Calculated properties

thermal atomic layer deposition of Mo on Mo(111) from MoCl4 and NH3, with MoCl4 dosed first, doses: 10 Pa for 2 s then 100 Pa for 10 s, with 5 s purges
functional: a mean-field microkinetic model on RPBE//rev-vdW-DF2 (worse than guessing on published processes)
remark: this model missed its lab check; saturation is unsure, as dense layers rebuild the surface; self-limited growth
net Mo atom uptake per ALD cycle at 300 °C: 0.32 atoms/nm²

InGaZnO4 (IGZO) (space group P2/m, no. 10), complex formed by tin on the gallium site and an oxygen monovacancy (Sn_Ga–V_O), ordered cation arrangement, most stable geometry at each charge q
functional: HSE06
remark: the pair may not be bound; its two charges lie on unlike sites or axes; not checked against measurements
Fermi level above EV at which the stable charge state changes between +3 and +1, for a hydrostatic volume change of -1.5%: 1.010 eV
Fermi level above EV at which the stable charge state changes between +3 and +1, for a hydrostatic volume change of +1.5%: 1.294 eV
(+3/+1) charge transition level above the VBM at -2% biaxial strain in the (001) plane: 1.218 eV
(+3/+1) charge transition level above the VBM at +2% biaxial strain in the (001) plane: 1.152 eV
CTL (+3/+1) referenced to the valence band edge at -1% strain, uniaxial loading along [100]: 1.135 eV
CTL (+3/+1) referenced to the valence band edge at +1% strain, uniaxial loading along [100]: 1.166 eV

Cl/Si(110), reaction GeCl2(g) + Cl* → GeCl3* (insertion in a surface bond) at a surface Si atom, surface supercell of 1.25 nm²
functional: HSE06-D3(BJ)//r2SCAN+rVV10 with a CCSD(T) cluster correction
remark: not checked against measurements; includes the strain of a crowded layer
binding energy before reaction (negative if bound): -0.43 eV
reaction energy relative to the separated reactants: 0.39 eV

aqueous reaction of [B(OH)3-F]⁻ with H2O, aided by HF, that breaks the B–F bond, 3 extra explicit H2O, [etchant] = 1 M, dissociative mechanism
functional: DLPNO-CCSD(T)/CBS//B3LYP-D4 plus ωB97M-V/SMD solvation
remark: this method missed its lab check
ΔG‡(25 °C, largest rise from reactants or any earlier minimum): 43.2 kJ mol⁻¹
base-10 logarithm of the per-bond Eyring rate in s⁻¹ at 25 °C and an etchant concentration of 1 mol L⁻¹: 5.2

(-1 1 0 2)/(-1 1 0 0) asymmetric grain boundary (48°) in hcp Ru
functional: PBEsol + Landauer transport
remark: the same calculation in r2SCAN missed its lab check; may not be converged
specific resistance: 0.568 fΩ m²
1 − T̄ for electrons incident from the (-1 1 0 2) grain (T̄ = mean transmission probability): 51.9 %
1 − T̄ for electrons incident from the (-1 1 0 0) grain (T̄ = mean transmission probability): 41.5 %
G/A (Landauer): 0.8225 ×10¹⁵ S/m²

surface reaction BHOC(CF3)(CHC(CF3)(O))(ads) → hfac(ads) + BH(ads) on Rh(111), hfac: hexafluoroacetylacetonate
functional: rev-vdW-DF2
remark: not checked against measurements
reaction energy with each species adsorbed separately: 0.69 eV

atomic O adsorbed on θ-TaN(0001), with a full layer of NH in the places of the next N, coverage 1.12 per nm²
functional: vdW-DF2
remark: not checked against measurements; an idealized termination; a bond of the surface opens
E_ads (negative for stable adsorption): -6.14 eV
adsorption energy E_ads, with ½ E(O2) as the adsorbate reference: -3.45 eV

a shorted capacitor of tetragonal (P4mm) BaTiO3 (001) between Pt(001) electrodes, 9 cation planes thick, ending in BaO, fcc Pt strained to fit the film, abrupt single-domain model
functional: RPBE on r2SCAN+rVV10 geometries
remark: the same calculation in HSE06 missed its lab check; the film is so thin that its interfaces distort its middle
electron barrier Φe at the interface with negative bound polarization charge: 0.51 eV
φBn at the interface where P points from the film into the electrode: 0.73 eV
hole Schottky barrier height with polarization pointing away from the interface: 1.41 eV
Schottky barrier for holes ΦBp (P toward the contact): 1.19 eV

amorphous phase of In-Ga-Zn-O with 10:1:1 cation stoichiometry, O atom (neighbours In at 2.06 Å (which has 4 O), In at 2.20 Å (6 O), In at 2.20 Å (6 O), In at 2.42 Å (5 O); 2.83 Å from the defect) at an O vacancy (charge 0; the missing O was bonded to 2 In and 1 Ga; nearest metals Ga at 1.8 Å, In at 2.1 Å, In at 2.6 Å, In at 3.1 Å and In at 3.2 Å), spectrum broadened by 1 eV, photon energies calibrated using the experimental ZnO peak
functional: r2SCAN with half a core hole
remark: such values missed their lab check; a learned potential made the glass; it may ionize in a larger cell
O K-edge absorption threshold (taken at a cross-section of 0.25 Mb): 531.17 eV
E_centroid (O K-edge XAS, 528–548 eV): 538.13 eV
O K-edge XAS peak position (1st of 3 peaks): 534.0 eV
O K-edge XAS peak position (peak 2 of 3): 538.5 eV
O K-edge XANES peak position (peak 3 of 3): 541.4 eV

amorphous phase of In-Ga-Zn-O with 5:1:3 cation stoichiometry, O atom (bonded to 3 In; 3.58 Å from the defect) at interstitial H (charge -1; as a hydroxyl; nearest metals Zn at 2.7 Å, In at 2.8 Å, In at 2.8 Å, In at 2.8 Å and Zn at 2.9 Å)
functional: r²SCAN
remark: such values missed their lab check; a learned potential made the glass; it may ionize in a larger cell; metals trap two of the electrons, and in HSE06 such forms are almost never as stable as charge +1; includes a lasting rearrangement of the glass
¹⁷O quadrupole coupling constant (C_Q): 4.82 MHz
electric field gradient asymmetry parameter: 0.42

indium gallium oxide (amorphous, 1 In per 1 Ga), In atom (neighbours O at 2.01, 2.11, 2.14, 2.16, 2.29 and 2.45 Å; nearest metal Ga at 3.10 Å; 2.45 Å from the defect) at an O vacancy (charge +2; the missing O was bonded to 1 In and 2 Ga; nearest metals Ga at 1.9 Å, In at 2.5 Å, Ga at 2.7 Å, In at 3.4 Å and Ga at 3.5 Å)
functional: LAK ΔSCF on r2SCAN geometries
remark: not checked against measurements; a learned potential made the glass; includes a lasting rearrangement of the glass; without the cell's charged background, about 0.2 eV higher per unit of positive charge
In 3d binding energy relative to the average for indium in the defect-free film: 0.15 eV

tetragonal P42/nmc ZrO2 with Gd substituting 12.5% of the cation sites and charge-compensating vacancies on 3.12% of the O sites, epitaxially strained to the (111) plane of the polar phase at +2% biaxial strain, in its own lowest-energy orientation, single Zr28Gd4O62 SQS
functional: LDA
remark: not checked against measurements; the tetragonal cell is distorted, and is tetragonal only on average
pseudocubic short-axis length: 5.129 Å
bpc (apc ≤ bpc ≤ cpc): 5.137 Å
longest pseudocubic lattice parameter: 5.153 Å

zinc-blende boron arsenide, phosphorus on the boron site (P_B)
functional: r²SCAN
unpaired electron number in the q = +2 state: 0.0
unpaired electron number in the q = +1 state: 1
unpaired electron number in the q = 0 state: 0.0
local magnetic moment on the P atom in charge state +1, within its PAW sphere: 0.11 Bohr magnetons

Ta(CH3)3Cl2 on Al-terminated Al3Ta(110)
functional: detailed balance with unit sticking on r2SCAN+rVV10//rev-vdW-DF2
remark: the same calculation in rev-vdW-DF2 missed its lab check on binding energies; an adsorbed state has a lower form, perhaps behind a barrier
log10 of the rate constant for desorption in s⁻¹ at 200 °C: 11.2
log10 of the rate constant for desorption in s⁻¹ at 300 °C: 12.1
log10 of the rate constant for desorption in s⁻¹ at 400 °C: 12.7

gas-phase negative ion formation via e⁻ + TaOBr → TaO + Br⁻
functional: CCSD(T)//ωB97X-D3(BJ)
remark: not checked against measurements; a ground state's spin is unsure
thermochemical threshold at 0 K: 0.26 eV

Cu on W's site in amorphous Ni55W45, mean over sites
functional: PBEsol on r2SCAN geometries
remark: not checked against measurements; a learned potential made the glass; only 1 site gave a value
substitutional defect formation energy (bulk Cu and bulk W reservoirs): 0.67 eV